Calculated properties

Task: estimate the DFT-PBE result for La2YLuO6 in P3m1 (+1% uniaxial strain along [11-20]).
Answer: E<sub>strain</sub> 0.138 meV atom⁻¹ and axial stress under uniaxial loading (tensile positive) 0.333 GPa

Task: estimate the MACE-MPA-0 (machine-learned potential) result for MnCo<sub>3</sub> in Pm-3m, #221 ((001) in-plane biaxial strain of +1%, no out-of-plane cell relaxation).
Answer: E<sub>strain</sub> 2.121 meV atom⁻¹ and mean in-plane stress σ<sub>∥</sub> (positive = tensile) 2.976 GPa

Q: What does PET-MAD-S 1.6 (machine-learned potential) give for zirconium nickel tin half-Heusler (biaxially strained by -2% in the (001) plane)?
A: The E<sub>strain</sub> is 13.26 meV atom⁻¹ and the mean in-plane stress σ<sub>∥</sub> (positive = tensile) is -5.782 GPa.

Q: What does SevenNet-0 (machine-learned potential) give for Ni<sub>2</sub>Co<sub>2</sub>RuSi<sub>10</sub> in R-3m, #166 (biaxially strained by -2% in the (0001) plane)?
A: The E<sub>strain</sub> is 4.277 meV atom⁻¹ and the mean in-plane stress σ<sub>∥</sub> (positive = tensile) is -2.607 GPa.